Relaxed structures from a DFT study of S on P's site next to a vacancy of Ga in GaP (F-43m)

They can include metastable forms and reference structures, such as a clean host or a free molecule. Learned potentials proposed many of the starting structures, and made any amorphous part.

A periodic cell (Ga127P127S, net moment 2 μB), relaxed in HSE06:
255
Lattice="-10.9302 10.9302 10.9302 10.9302 -10.9302 10.9302 10.9302 10.9302 -10.9302" pbc="T T T"
P 9.584 12.272 -9.557
Ga 8.236 10.873 -8.189
P 12.208 6.859 -6.859
P 9.594 9.471 -6.864
P 6.822 6.822 -6.822
P 6.852 12.274 -6.838
Ga 10.918 5.475 -5.475
Ga 16.383 5.469 -5.469
Ga 8.208 8.188 -5.477
Ga 13.607 8.191 -5.503
Ga 5.472 10.926 -5.467
Ga 10.921 10.872 -5.505
Ga 8.201 13.651 -5.469
Ga 5.465 16.391 -5.464
P 6.829 4.097 -4.097
P 12.291 4.102 -4.102
P 17.755 4.102 -4.102
P 9.554 6.823 -4.09
P 15.007 6.838 -4.12
P 6.834 9.559 -4.102
P 12.293 9.561 -4.098
P 4.102 12.296 -4.1
P 9.571 12.274 -4.121
P 6.834 15.023 -4.102
P 4.097 17.761 -4.096
Ga 5.466 2.734 -2.734
Ga 10.929 2.734 -2.733
Ga 16.396 2.732 -2.732
Ga 8.194 5.462 -2.727
Ga 13.658 5.467 -2.74
Ga 5.466 8.197 -2.734
Ga 10.924 8.192 -2.736
Ga 2.733 10.931 -2.733
Ga 8.199 10.926 -2.74
Ga 5.464 13.664 -2.732
Ga 2.728 16.408 -2.716
P 1.384 1.381 -1.381
P 6.84 1.371 -1.371
P 12.297 1.367 -1.366
P 17.763 1.363 -1.363
P 4.103 4.108 -1.371
P 9.565 4.098 -1.363
P 15.028 4.1 -1.37
P 1.363 6.833 -1.365
P 6.83 6.833 -1.363
P 12.296 6.831 -1.367
P 4.099 9.565 -1.367
P 9.563 9.564 -1.367
P 1.366 12.298 -1.365
P 6.832 12.295 -1.37
P 4.095 15.032 -1.363
P 1.359 17.782 -1.341
Ga 0.034 0.018 -0.018
Ga 5.481 0.007 -0.006
Ga 10.931 0 0
Ga 16.397 -0.004 0.004
Ga 2.738 2.749 -0.006
Ga 8.202 2.734 0.002
Ga 13.663 2.733 -0.001
Ga 19.14 2.716 0.004
Ga 5.466 5.47 0.002
Ga 10.932 5.466 0.001
Ga 16.398 5.459 -0.002
Ga 2.732 8.199 0
Ga 8.198 8.2 0.001
Ga 13.663 8.195 -0.001
Ga 5.465 10.931 -0.001
Ga 10.927 10.931 -0.001
Ga 2.728 13.665 0.004
Ga 8.191 13.666 -0.002
Ga 5.449 16.408 0.004
Ga -0.01 16.437 0.059
S 1.39 -1.343 1.344
P 4.113 1.381 1.348
P 6.833 -1.366 1.366
P 12.297 -1.366 1.367
P 17.76 -1.369 1.369
P 9.565 1.366 1.369
P 15.03 1.365 1.366
P 1.366 4.101 1.366
P 6.834 4.102 1.367
P 12.297 4.098 1.368
P 4.098 6.833 1.369
P 9.565 6.833 1.367
P 1.366 9.565 1.367
P 6.83 9.565 1.368
P -1.367 12.297 1.366
P 4.097 12.298 1.366
P 1.362 15.028 1.369
P 4.074 17.782 1.373
P -1.332 17.798 1.464
Ga 5.463 -2.73 2.73
Ga 10.929 -2.732 2.732
Ga 16.398 -2.738 2.738
Ga 2.751 0.019 2.698
Ga 8.198 0.001 2.735
Ga 13.663 0.001 2.735
Ga 0.002 2.73 2.73
Ga 5.471 2.739 2.735
Ga 10.931 2.733 2.735
Ga 16.407 2.719 2.733
Ga -2.732 5.462 2.732
Ga 2.733 5.466 2.735
Ga 8.2 5.468 2.735
Ga 13.667 5.46 2.733
Ga 0 8.197 2.732
Ga 5.465 8.199 2.735
Ga 10.93 8.198 2.733
Ga -2.733 10.93 2.731
Ga 2.733 10.931 2.735
Ga 8.193 10.935 2.733
Ga -0.006 13.666 2.738
Ga 5.451 13.675 2.732
Ga -2.721 16.408 2.741
Ga 2.677 16.433 2.739
P 6.827 -4.097 4.097
P 12.296 -4.098 4.098
P 4.074 -1.372 4.078
P 9.564 -1.365 4.102
P 15.029 -1.366 4.099
P 1.359 1.341 4.079
P 6.829 1.366 4.1
P 12.297 1.369 4.104
P -1.365 4.094 4.097
P 4.097 4.096 4.1
P 9.563 4.099 4.102
P 15.036 4.091 4.099
P -4.099 6.829 4.099
P 1.367 6.831 4.102
P 6.831 6.831 4.102
P 12.297 6.829 4.099
P -1.366 9.564 4.098
P 4.101 9.565 4.104
P 9.561 9.565 4.099
P 1.366 12.297 4.099
P 6.823 12.304 4.099
P -1.377 15.02 4.108
P 4.077 15.05 4.092
Ga 10.927 -5.463 5.463
Ga 16.389 -5.468 5.468
Ga 8.194 -2.732 5.465
Ga 13.662 -2.73 5.465
Ga 5.449 -0.003 5.453
Ga 10.929 0.005 5.47
Ga 2.728 2.716 5.452
Ga 8.196 2.734 5.47
Ga 13.664 2.736 5.472
Ga 0 5.462 5.464
Ga 5.466 5.464 5.469
Ga 10.93 5.466 5.469
Ga -2.731 8.195 5.463
Ga 2.737 8.197 5.47
Ga 8.198 8.198 5.469
Ga 0.002 10.93 5.465
Ga 5.468 10.932 5.472
Ga -2.736 13.657 5.468
Ga 2.728 13.67 5.463
Ga 8.193 13.664 5.467
P 12.296 -6.828 6.828
P 9.561 -4.099 6.832
P 15.025 -4.097 6.832
P 6.821 -1.364 6.823
P 12.295 -1.365 6.833
P 4.095 1.363 6.829
P 9.564 1.374 6.84
P 1.368 4.089 6.823
P 6.834 4.102 6.838
P 12.298 4.108 6.842
P -1.367 6.829 6.831
P 4.106 6.832 6.84
P 9.565 6.833 6.836
P -4.096 9.564 6.828
P 1.367 9.563 6.833
P 6.839 9.566 6.842
P -1.365 12.294 6.832
P 4.097 12.3 6.831
P 9.562 12.295 6.834
Ga 10.928 -8.191 8.192
Ga 8.193 -5.466 8.197
Ga 13.66 -5.46 8.196
Ga 5.451 -2.732 8.186
Ga 10.927 -2.731 8.197
Ga 2.729 -0.003 8.196
Ga 8.191 0.002 8.195
Ga 0 2.718 8.185
Ga 5.464 2.732 8.197
Ga 10.93 2.746 8.213
Ga -2.734 5.461 8.197
Ga 2.734 5.459 8.194
Ga 8.201 5.469 8.211
Ga -5.459 8.196 8.191
Ga 0.001 8.195 8.197
Ga 5.477 8.198 8.212
Ga 10.932 8.2 8.201
Ga -2.728 10.928 8.196
Ga 2.733 10.931 8.197
Ga 8.21 10.926 8.215
P -6.817 9.582 9.549
P 9.562 -6.834 9.565
P 6.823 -4.099 9.557
P 4.097 -1.366 9.563
P 9.559 -1.365 9.561
P 1.366 1.365 9.563
P 6.832 1.37 9.565
P -1.367 4.091 9.556
P 4.102 4.1 9.565
P 9.571 4.121 9.588
P -4.102 6.83 9.565
P 1.367 6.827 9.561
P 6.853 6.839 9.587
P -1.365 9.562 9.565
P 4.099 9.564 9.565
P 9.584 9.557 9.59
Ga 10.928 -5.464 10.93
Ga 8.192 -2.733 10.926
Ga 5.465 0.001 10.929
Ga 10.927 0.001 10.93
Ga 2.733 2.733 10.929
Ga 8.199 2.741 10.934
Ga -0.001 5.46 10.926
Ga 5.472 5.467 10.934
Ga -8.18 8.233 10.912
Ga -2.732 8.196 10.93
Ga 2.733 8.195 10.93
Ga 8.237 8.188 10.989
P 6.839 -6.841 12.295
P 4.101 -4.103 12.296
P 9.561 -4.099 12.295
P 1.366 -1.366 12.296
P 6.83 -1.367 12.296
P -1.371 1.369 12.296
P 4.099 1.367 12.296
P -4.109 4.107 12.295
P 1.365 4.098 12.296
P 6.834 4.103 12.302
P -1.367 6.829 12.295
P 4.099 6.831 12.297
Ga 5.465 -2.735 13.662
Ga 2.732 0 13.662
Ga -0.003 2.733 13.662
Ga 5.466 2.734 13.664
Ga -2.736 5.466 13.663
Ga 2.732 5.466 13.661
P 4.098 -1.369 15.028
P 1.363 1.366 15.028
P 6.83 1.363 15.028
P -1.37 4.099 15.029
P 4.095 4.098 15.028
Ga 2.733 -2.734 16.395
Ga -0.002 0.001 16.395
Ga 5.466 -0.002 16.391
Ga 2.73 2.734 16.391
P 1.366 -1.366 17.76
P 4.103 1.371 17.753
Ga 2.738 0.006 19.112

A periodic cell (Ga127P127S, charge -1, net moment 1 μB), relaxed in HSE06:
255
Lattice="-10.9302 10.9302 10.9302 10.9302 -10.9302 10.9302 10.9302 10.9302 -10.9302" pbc="T T T"
Ga 8.201 10.922 -8.193
P 9.564 9.554 -6.831
P 6.833 12.296 -6.832
Ga 5.474 5.472 -5.46
Ga 8.195 8.184 -5.463
Ga 13.637 8.167 -5.489
Ga 5.465 10.931 -5.463
Ga 10.925 10.921 -5.467
P 6.826 4.099 -4.092
P 17.754 4.102 -4.102
P 4.096 6.836 -4.095
P 9.571 6.807 -4.121
P 15.02 6.826 -4.106
P 6.831 9.564 -4.098
P 12.295 9.553 -4.106
P 4.102 12.3 -4.1
P 9.561 12.294 -4.098
Ga 13.646 5.446 -2.761
Ga 10.92 8.18 -2.752
Ga 5.465 2.74 -2.733
Ga 16.398 2.734 -2.728
Ga 2.732 5.475 -2.726
Ga 8.194 5.471 -2.744
Ga 5.462 8.204 -2.728
Ga 2.728 10.945 -2.728
Ga 8.19 10.93 -2.727
Ga 5.463 13.671 -2.731
Ga 2.736 16.403 -2.722
P 1.364 1.366 -1.363
P 12.296 1.369 -1.364
P 17.763 1.366 -1.363
P 4.094 4.101 -1.361
P 9.563 4.101 -1.372
P 15.024 4.102 -1.372
P 1.365 6.845 -1.356
P 6.83 6.835 -1.365
P 12.296 6.823 -1.379
P 4.095 9.574 -1.363
P 9.564 9.558 -1.373
P 1.387 12.321 -1.365
P 6.823 12.298 -1.36
P 4.103 15.029 -1.37
P 1.36 17.755 -1.359
Ga 10.93 0.003 0.001
Ga 16.403 -0.004 0.009
Ga 2.73 2.733 0.003
Ga 8.199 2.736 -0.005
Ga 13.665 2.734 0.001
Ga -0.002 5.471 0.002
Ga 5.463 5.47 0
Ga 10.928 5.465 -0.006
Ga 2.732 8.218 0.013
Ga 8.194 8.202 -0.001
Ga 13.66 8.193 -0.009
Ga 5.444 10.946 0.017
Ga 10.927 10.927 -0.005
Ga 0.024 10.976 0.008
Ga 8.19 13.666 0.003
Ga 2.675 13.758 0.044
Ga 5.451 16.401 -0.002
Ga 2.733 19.114 -0.001
Ga 0.003 21.852 0.005
Ga 0.07 16.339 0.064
P 12.294 -1.364 1.369
P -1.366 1.364 1.368
P 4.098 1.364 1.365
P 9.56 1.367 1.367
P 15.031 1.368 1.368
P 1.363 4.101 1.368
P 6.83 4.1 1.366
P 12.297 4.102 1.366
P -1.366 6.84 1.369
P 4.097 6.837 1.369
P 9.563 6.833 1.364
P 1.367 9.591 1.388
P 6.828 9.571 1.367
P 12.296 9.562 1.362
P 4.07 12.322 1.369
P 6.823 15.031 1.367
P -1.364 17.732 1.37
P 4.075 17.737 1.375
P 1.364 20.484 1.368
P 1.22 14.874 1.456
Ga 2.628 16.31 2.649
Ga 10.927 -2.733 2.734
Ga 16.403 -2.739 2.741
Ga 2.729 -0.009 2.729
Ga 8.191 -0.003 2.731
Ga 13.663 0.002 2.736
Ga -0.001 2.731 2.734
Ga 5.463 2.731 2.73
Ga 10.929 2.734 2.733
Ga 16.397 2.734 2.735
Ga -2.732 5.471 2.733
Ga 2.731 5.468 2.733
Ga 8.199 5.465 2.732
Ga 13.665 5.469 2.733
Ga 0.001 8.209 2.735
Ga 5.471 8.198 2.733
Ga 10.93 8.198 2.731
Ga 8.197 10.933 2.734
Ga 5.453 13.662 2.736
Ga -0.005 19.1 2.729
Ga 2.757 10.933 2.76
Ga -2.726 10.976 2.758
Ga -2.671 16.34 2.804
P -1.279 14.876 3.956
P 12.295 -4.097 4.101
P 4.09 -1.378 4.099
P 9.558 -1.368 4.1
P 15.029 -1.365 4.099
P 1.365 1.362 4.099
P 6.826 1.364 4.099
P 12.296 1.369 4.101
P -1.366 4.101 4.098
P 4.097 4.099 4.099
P 9.563 4.099 4.1
P 15.032 4.104 4.1
P -4.09 6.845 4.1
P 1.366 6.836 4.1
P 6.834 6.831 4.101
P 12.297 6.834 4.099
P -1.346 9.591 4.101
P 4.112 9.558 4.114
P 9.565 9.566 4.098
P -4.099 12.321 4.121
S 1.385 12.267 4.12
P 6.832 12.3 4.1
P 4.06 15.018 4.075
P 1.35 17.722 4.085
P -4.094 17.755 4.095
Ga -2.691 13.757 5.411
Ga -0.085 16.312 5.364
Ga 10.929 -5.461 5.469
Ga 8.187 -2.737 5.464
Ga 13.662 -2.728 5.468
Ga 5.457 -0.008 5.462
Ga 10.926 0.001 5.467
Ga -2.732 2.733 5.465
Ga 2.729 2.73 5.464
Ga 8.194 2.731 5.466
Ga 13.662 2.739 5.47
Ga -5.46 5.475 5.466
Ga -0.001 5.468 5.466
Ga 5.467 5.463 5.466
Ga 10.933 5.465 5.47
Ga -2.721 8.218 5.466
Ga 2.738 8.193 5.472
Ga 8.203 8.197 5.467
Ga -5.462 10.945 5.462
Ga 0.026 10.933 5.491
Ga 5.479 10.929 5.474
Ga 2.738 13.643 5.473
Ga 5.435 16.376 5.45
P 12.296 -6.826 6.836
P 9.562 -4.092 6.836
P 6.829 -1.365 6.835
P 12.296 -1.36 6.833
P 4.097 1.364 6.831
P 9.563 1.37 6.832
P -4.095 4.101 6.828
P 1.364 4.099 6.831
P 6.832 4.101 6.833
P 12.298 4.102 6.837
P -6.83 6.836 6.83
P -1.365 6.837 6.832
P 4.102 6.829 6.837
P 9.566 6.834 6.832
P -4.097 9.574 6.83
P 1.38 9.558 6.847
P 6.839 9.561 6.838
P -6.835 12.3 6.836
P -1.365 12.322 6.805
P 4.106 12.286 6.84
P 1.341 15.018 6.795
Ga 10.931 -8.196 8.201
Ga 8.192 -5.461 8.197
Ga 5.457 -2.737 8.192
Ga 10.93 -2.72 8.204
Ga 2.728 -0.008 8.191
Ga 8.198 0.008 8.203
Ga -0.004 2.731 8.197
Ga 5.463 2.735 8.198
Ga 10.925 2.737 8.209
Ga -2.735 5.47 8.198
Ga 2.732 5.463 8.201
Ga 8.205 5.465 8.204
Ga -5.462 8.204 8.196
Ga -0.001 8.197 8.206
Ga 5.471 8.194 8.206
Ga 10.937 8.191 8.207
Ga -8.198 10.93 8.2
Ga -2.717 10.946 8.179
Ga 2.739 10.929 8.213
Ga 8.205 10.926 8.207
Ga 0.001 13.662 8.188
P 9.562 -6.827 9.565
P 6.832 -4.089 9.567
P 4.101 -1.365 9.564
P 9.571 -1.346 9.577
P 1.365 1.364 9.561
P 6.834 1.376 9.569
P -1.369 4.1 9.564
P 4.099 4.101 9.567
P 9.577 4.122 9.567
P -4.099 6.835 9.565
P 1.366 6.831 9.568
P 6.834 6.831 9.568
P -6.832 9.564 9.565
P -1.368 9.571 9.562
P 4.104 9.561 9.573
P 9.565 9.557 9.571
P -4.094 12.298 9.558
Ga 8.2 -8.197 10.934
Ga 5.463 -5.461 10.927
Ga 8.2 -2.716 10.935
Ga 5.468 0.008 10.932
Ga 2.732 2.731 10.929
Ga 8.196 2.781 10.93
Ga -0.003 5.465 10.933
Ga 5.469 5.465 10.94
Ga -2.735 8.202 10.928
Ga 2.733 8.197 10.938
Ga 8.215 8.175 10.949
Ga -5.462 10.93 10.925
P 6.831 -6.827 12.296
P 4.102 -4.092 12.296
P 6.843 -1.346 12.306
P -1.367 1.367 12.295
P 4.097 1.37 12.297
P 9.527 1.372 12.261
P 1.366 4.099 12.298
P 6.832 4.122 12.311
P -1.37 6.833 12.297
P 4.097 6.834 12.301
P -4.107 9.558 12.299
P 6.837 9.557 12.299
Ga 5.469 -2.72 13.664
Ga 2.732 0.001 13.66
Ga -0.001 2.734 13.664
Ga 5.475 2.737 13.659
Ga -2.741 5.465 13.663
Ga 2.735 5.465 13.667
Ga -5.486 8.18 13.654
P 4.099 -1.36 15.031
P 1.367 1.369 15.03
P -1.368 4.102 15.031
P 4.102 4.102 15.032
P -4.113 6.823 15.03
Ga 2.734 -2.728 16.396
Ga 0.002 0.002 16.397
Ga -2.734 2.734 16.399
Ga 2.736 2.739 16.396
P 1.365 -1.365 17.764
P -1.366 1.368 17.765

A periodic cell (Ga127P127S, charge -2), relaxed in HSE06:
255
Lattice="-10.9302 10.9302 10.9302 10.9302 -10.9302 10.9302 10.9302 10.9302 -10.9302" pbc="T T T"
P 9.563 12.294 -9.564
Ga 8.198 10.922 -8.193
P 9.562 9.556 -6.832
P 6.83 12.296 -6.83
Ga 5.477 5.472 -5.463
Ga 8.191 8.186 -5.463
Ga 13.638 8.174 -5.489
Ga 5.458 10.934 -5.458
Ga 10.923 10.922 -5.467
P 4.096 6.836 -4.096
P 9.568 6.829 -4.104
P 15.018 6.826 -4.108
P 6.827 9.566 -4.096
P 12.294 9.559 -4.104
P 4.093 12.299 -4.093
P 9.559 12.295 -4.097
Ga 13.645 5.446 -2.762
Ga 5.469 2.744 -2.742
Ga 16.396 2.731 -2.731
Ga 2.73 5.476 -2.726
Ga 8.191 5.472 -2.749
Ga 5.455 8.207 -2.725
Ga 10.919 8.193 -2.742
Ga 8.186 10.932 -2.726
Ga 2.708 10.955 -2.709
Ga 5.455 13.674 -2.727
Ga 2.734 16.402 -2.72
P 1.366 1.366 -1.367
P 12.295 1.368 -1.368
P 17.763 1.365 -1.364
P 4.096 4.101 -1.365
P 9.562 4.1 -1.377
P 15.022 4.099 -1.373
P 1.363 6.844 -1.359
P 6.827 6.835 -1.366
P 12.294 6.824 -1.378
P 4.088 9.574 -1.36
P 9.562 9.567 -1.365
P 6.818 12.299 -1.358
P 4.093 15.025 -1.363
P 1.358 17.753 -1.357
P 1.357 12.306 -1.338
Ga 10.931 0.001 -0.002
Ga 16.401 -0.006 0.007
Ga 2.731 2.734 0
Ga 8.199 2.736 -0.009
Ga 13.662 2.732 -0.002
Ga -0.004 5.475 0.002
Ga 5.46 5.472 0
Ga 10.926 5.464 -0.009
Ga 16.39 5.466 -0.006
Ga 2.715 8.228 0.02
Ga 8.19 8.203 0
Ga 13.66 8.192 -0.01
Ga 5.435 10.948 0.02
Ga 8.187 13.667 0.002
Ga 5.448 16.402 -0.006
Ga 2.734 19.116 -0.006
Ga 0.003 21.852 0.002
Ga 2.647 13.758 0.056
Ga 0.07 16.325 0.071
P 6.832 -1.364 1.365
P 12.296 -1.367 1.367
P 4.1 1.365 1.363
P 9.563 1.369 1.365
P 15.029 1.366 1.367
P 1.363 4.101 1.366
P 6.83 4.101 1.364
P 12.294 4.099 1.365
P 4.092 6.839 1.367
P 9.562 6.833 1.364
P 15.026 6.831 1.365
P 1.34 9.601 1.37
P 6.823 9.571 1.367
P 4.061 12.323 1.37
P 6.82 15.031 1.366
P -1.362 17.732 1.372
P 4.093 17.759 1.371
P 1.364 20.486 1.366
P -1.243 12.424 1.491
P 1.238 14.905 1.491
Ga 2.647 16.34 2.639
Ga 10.928 -2.733 2.735
Ga 16.404 -2.742 2.744
Ga 2.729 -0.008 2.726
Ga 8.196 0.001 2.732
Ga 13.661 0.001 2.738
Ga -0.001 2.732 2.732
Ga 5.465 2.731 2.731
Ga 10.929 2.733 2.734
Ga 16.395 2.735 2.735
Ga -2.731 5.475 2.729
Ga 2.732 5.468 2.734
Ga 8.199 5.464 2.733
Ga 13.661 5.466 2.732
Ga 0.001 8.218 2.734
Ga 5.466 8.197 2.735
Ga 10.931 8.198 2.731
Ga 2.734 10.929 2.748
Ga 8.194 10.931 2.734
Ga 5.445 13.662 2.734
Ga -0.004 19.098 2.729
Ga -2.662 16.325 2.804
P -1.243 14.905 3.972
P 12.297 -4.097 4.1
P 4.093 -1.372 4.098
P 9.559 -1.368 4.101
P 15.028 -1.366 4.099
P 1.364 1.363 4.098
P 6.83 1.366 4.1
P 12.294 1.368 4.103
P -1.367 4.101 4.097
P 4.099 4.099 4.099
P 9.563 4.099 4.102
P 15.03 4.103 4.101
P -4.092 6.844 4.097
P 1.364 6.834 4.098
P 6.832 6.83 4.101
P 12.296 6.833 4.1
P -1.363 9.601 4.073
P 4.103 9.559 4.108
P 9.564 9.564 4.099
P -4.072 12.306 4.09
S 1.389 12.274 4.122
P 6.828 12.298 4.098
P 4.061 15.026 4.073
P 1.357 17.734 4.09
P -4.09 17.753 4.091
Ga -2.714 8.228 5.448
Ga -5.442 10.955 5.441
Ga -2.678 13.757 5.381
Ga -0.095 16.34 5.381
Ga 5.435 16.376 5.448
Ga 10.928 -5.464 5.465
Ga 8.186 -2.739 5.464
Ga 13.659 -2.726 5.472
Ga 5.458 -0.006 5.463
Ga 10.923 0.003 5.474
Ga -2.734 2.734 5.465
Ga 2.731 2.728 5.465
Ga 8.198 2.729 5.474
Ga 13.659 2.739 5.474
Ga -5.459 5.476 5.464
Ga 0.001 5.468 5.465
Ga 5.471 5.458 5.472
Ga 10.934 5.464 5.474
Ga 2.736 8.19 5.47
Ga 8.204 8.191 5.472
Ga 0.015 10.929 5.467
Ga 5.472 10.926 5.47
Ga 2.734 13.648 5.467
Ga 8.194 13.662 5.465
P 12.297 -6.827 6.833
P 9.562 -4.1 6.829
P 6.827 -1.368 6.83
P 12.294 -1.361 6.838
P 4.098 1.367 6.831
P 9.562 1.368 6.84
P -4.099 4.101 6.829
P 1.366 4.099 6.832
P 6.835 4.098 6.839
P 12.295 4.1 6.84
P -6.83 6.836 6.83
P -1.367 6.839 6.826
P 4.103 6.827 6.837
P 9.564 6.827 6.839
P -4.094 9.574 6.822
P 1.374 9.559 6.837
P 6.835 9.56 6.837
P -6.826 12.299 6.826
P -1.363 12.322 6.795
P 4.103 12.288 6.837
P -4.097 15.025 6.827
P 1.34 15.026 6.795
P 6.823 15.029 6.826
Ga 10.931 -8.195 8.199
Ga 8.19 -5.464 8.193
Ga 5.455 -2.739 8.189
Ga 10.919 -2.723 8.203
Ga 2.729 -0.006 8.192
Ga 8.191 -0.002 8.21
Ga -0.003 2.731 8.199
Ga 5.474 2.722 8.208
Ga 10.926 2.736 8.228
Ga 8.218 5.445 8.225
Ga -2.734 5.472 8.193
Ga 2.738 5.458 8.205
Ga -5.459 8.207 8.189
Ga 0.001 8.197 8.199
Ga 5.475 8.188 8.208
Ga 10.94 8.188 8.208
Ga -8.192 10.934 8.192
Ga -2.714 10.948 8.168
Ga 2.736 10.926 8.206
Ga 8.204 10.924 8.205
Ga 0.001 13.662 8.178
P 9.562 -6.828 9.563
P 6.827 -4.099 9.561
P 4.096 -1.368 9.56
P 9.568 -1.361 9.567
P 1.367 1.366 9.563
P 6.84 1.375 9.573
P -1.37 4.101 9.563
P 4.106 4.098 9.569
P 9.568 4.094 9.595
P -4.099 6.835 9.561
P 1.367 6.83 9.566
P 6.838 6.825 9.571
P -6.83 9.566 9.56
P -1.367 9.571 9.557
P 4.103 9.559 9.569
P 9.564 9.557 9.569
P -4.092 12.299 9.552
Ga 8.199 -8.197 10.932
Ga 8.191 -2.716 10.924
Ga -0.002 0.001 10.93
Ga 5.476 -0.001 10.924
Ga 2.74 2.729 10.932
Ga -0.001 5.464 10.932
Ga -2.734 8.203 10.924
Ga 2.738 8.191 10.938
Ga -5.459 10.932 10.92
Ga 10.835 0.085 10.986
Ga 8.268 2.662 11.001
Ga 5.491 5.445 10.951
Ga 8.218 8.171 10.951
P 6.83 -6.828 12.295
P 9.562 -4.087 12.296
P 1.367 -1.367 12.293
P 6.833 -1.361 12.301
P -1.369 1.369 12.297
P 4.107 1.368 12.296
P 1.368 4.099 12.297
P 6.861 4.094 12.302
P -1.37 6.833 12.295
P 4.106 6.827 12.298
P 6.835 9.557 12.298
Ga 8.253 0.085 13.569
Ga 5.469 -2.722 13.652
Ga 2.741 0.003 13.657
Ga 0.001 2.733 13.663
Ga 5.494 2.736 13.66
Ga -2.743 5.464 13.66
Ga 2.74 5.464 13.667
Ga -5.476 8.193 13.652
P 4.104 -1.361 15.028
P 1.369 1.368 15.028
P -1.369 4.099 15.027
P 4.107 4.1 15.028
P -4.112 6.824 15.027
Ga 2.738 -2.726 16.393
Ga 0.004 0.001 16.395
Ga 2.741 2.739 16.393
P 1.366 -1.366 17.762
P -1.367 1.366 17.763
